hybrid DFT (HSE06) predicts that CdHgMg<sub>4</sub>S<sub>4</sub>Se<sub>2</sub> [No. 6] has a reciprocal of the direction-averaged inverse hole effective mass of 0.430 m₀.
rVV10 predicts that an atomically thin sheet of Ca<sub>2</sub>CdI<sub>6</sub> [No. 162] (N = 2 layers) (remark: doubtful) has a reciprocal of the direction-averaged inverse hole effective mass of 0.588 m₀.
rSCAN predicts that BiSbSeTe<sub>2</sub> [No. 160] has a reciprocal of the direction-averaged inverse hole effective mass of 0.152 m₀.
r2SCAN+rVV10 gives Sn<sub>4</sub>Te<sub>3</sub>S [No. 36] a reciprocal of the direction-averaged inverse hole effective mass of 0.442 m₀ and an energy of mixing ΔE<sub>mix</sub> (reference states: SnS and SnTe, both in space group Pnma) of 21.25 meV/atom.
r2SCAN+rVV10 gives an atomically thin sheet of HgGaTeI [No. 156] (1 ML) a reciprocal of the direction-averaged inverse hole effective mass of 0.485 m₀.
DFT (LDA) gives an atomically thin sheet of In<sub>3</sub>Ga<sub>3</sub>Se<sub>4</sub>Te<sub>2</sub> [No. 8] (1 ML) a reciprocal of the direction-averaged inverse hole effective mass of 0.263 m₀.
r2SCAN+D3(BJ) predicts that Bi<sub>5</sub>SbTe<sub>2</sub>S<sub>7</sub> [No. 8] has a reciprocal of the direction-averaged inverse hole effective mass of 0.486 m₀ and an energy of mixing ΔE<sub>mix</sub> (reference states: Bi<sub>5</sub>SbTe<sub>9</sub> and Bi<sub>5</sub>SbS<sub>9</sub>, both in space group Cm) of -7.188 meV/atom.
hybrid DFT (HSE06) gives Cs<sub>2</sub>AgAuCl<sub>5</sub>F [No. 42] a reciprocal of the direction-averaged inverse hole effective mass of 0.776 m₀ and an energy of mixing ΔE<sub>mix</sub> (reference states: Cs<sub>2</sub>AgAuF<sub>6</sub> and Cs<sub>2</sub>AgAuCl<sub>6</sub>, both in space group I4/mmm) of 2.131 meV/atom.
vdW-DF3-opt2 gives In3AlO6 [P-6m2] (remark: doubtful) a reciprocal of the direction-averaged inverse hole effective mass of 4.702 m₀.
TASK gives Cs4KAu5 [P4/mmm] a reciprocal of the direction-averaged inverse hole effective mass of 0.437 m₀.
DFT (PBEsol) predicts that Rb<sub>2</sub>CaZn<sub>2</sub>Se<sub>2</sub>S<sub>2</sub> [No. 8] (remark: doubtful) has a reciprocal of the direction-averaged inverse hole effective mass of 0.795 m₀.
DFT (r2SCAN) gives Yb<sub>6</sub>O<sub>6</sub>Se<sub>2</sub>S [No. 162] a reciprocal of the direction-averaged inverse hole effective mass of 0.684 m₀, a median optical excitation energy of 7.795 eV and an energy of mixing ΔE<sub>mix</sub> (reference states: Yb<sub>2</sub>O<sub>2</sub>Se and Yb<sub>2</sub>O<sub>2</sub>S, both in space group P-3m1) of 4.766 meV/atom.
DFT (r2SCAN) gives Ba<sub>2</sub>Sc<sub>2</sub>Au<sub>2</sub>TeSe<sub>5</sub> [No. 6] a reciprocal of the direction-averaged inverse hole effective mass of 0.490 m₀.
DFT (PBEsol) gives MgCd4SeTe4 [Cm] a reciprocal of the direction-averaged inverse hole effective mass of 0.205 m₀, a G<sub>VRH</sub> of 13.70 GPa, an E<sub>Hill</sub> of 37.06 GPa, a ν<sub>VRH</sub> of 0.352 and a v<sub>L</sub> (polycrystal) of 3.337 km s⁻¹.
GLLB-SC predicts that BeZn<sub>3</sub>Se<sub>2</sub>S<sub>2</sub> [No. 35] has a reciprocal of the direction-averaged inverse hole effective mass of 0.469 m₀.
DFT (LDA) gives Sc<sub>2</sub>Ag<sub>2</sub>HfZrS<sub>8</sub> [No. 12] a reciprocal of the direction-averaged inverse hole effective mass of 0.320 m₀.